HSE06 predicts that ZnInAlS₄ (I4̄, #82) has a theoretical smallest valence-to-conduction band separation at the same k-point of 3.29 eV and a theoretical band gap in the presence of spin-orbit coupling of 3.27 eV.
Meep, on r²SCAN predicts that Sr2PdGa (R3m) has a wire-grid polarisation extinction ratio for 365 nm light of 10.7 dB and a WGP transmittance at 365 nm of 55 %.
r2SCAN gives the Fe₅Co₄(110) surface (I4/mmm, #139) a γ_surf of 2.68 J/m^2.
Boltzmann equation in r²SCAN, with Ca's mass set to 76.5 predicts that Ca₂LaRuO₆ (Pc, #7) (temperature: 300, mass of: Ca, mass: 76.5) (remark: without scattering by spins) has a directionally averaged κL at 300 K from the r2SCAN phonon BTE with one element's mass altered of 2.31 W/mK, a largest principal value of the r2SCAN BTE lattice thermal conductivity tensor at 300 K with the mass of one element artificially altered of 2.39 W/mK, a smallest principal component of the lattice thermal conductivity tensor at 300 K from the Boltzmann transport equation with r²SCAN and a modified mass for one element of 2.26 W/mK, a κ_lat anisotropy ratio (max/min) at 300 K from the r2SCAN phonon BTE with mass substitution on a single element of 1.06, a κ_lat (avg., isotopically pure, 300 K, r2SCAN-BTE, mass of one element modified) of 2.31 W/mK and a r2SCAN phonon thermal conductivity in the a direction at 300 K from Boltzmann transport theory with one element's mass artificially altered of 2.26 W/mK.